DFT results

According to HSE06, a C atom (bonded to 3 C at 1.56 to 1.57 Å; 0.5 Å from the defect's centre; 6.5 Å into the 4H-SiC from the interface) at a Si vacancy (charge +1; spin moment 1 μB; 6.8 Å into the 4H-SiC from the interface) in a stack of SiO₂/4H-SiC(112̄0) stack (remark: one small model of the interface; atoms move off their sites) has a ground-state IAO charge of C of -0.04 e.